DFT results

ScAlN2 (Pmc21) by G0W0 with the Bethe-Salpeter equation (from r2SCAN) -> G0W0-BSE energy of the first direct exciton 4.20 eV, computed Eb of the optical-gap exciton 0.38 eV
Ba₃OTe₂ (P4/nmm, #129), wavelength: 248, thickness: 2000, diameter: 80, bias: 5, gap: HSE06, bands: semilocal by a photodiode's simulation (drift-diffusion, with HSE06's gap and AMSET on r2SCAN's bands) -> PD bandwidth 0.98 GHz, quantum efficiency under 248 nm illumination 100 %, efficiency-bandwidth product 0.98 GHz, saturation current density J_sat 64.2 A/cm²
Hf4Se (I-42d) by DFT-r2SCAN -> formation energy per atom -0.47 eV atom⁻¹
Hf₃SnO₈ (P2, #3) by r2SCANh, of the electrons alone, at long wavelengths -> linear birefringence 0.065, refractive index n 2.031
Ba5In4Te4S7 (Imm2), (010) surface by DFT-r2SCAN -> surface energy γ 0.20 J/m²
CsCl-type MgRh (Pm-3m, #221) by DFT-PBEsol -> B0 129 GPa
ThNiAl (P-62m), (10-10) surface, no spin by DFT-r2SCAN -> surface energy γ 1.59 J/m²
(1-11) CeHf₃O₈ surface (P1, #1) by DFT-r2SCAN (remark: may be polar) -> surface energy γ 1.40 J/m²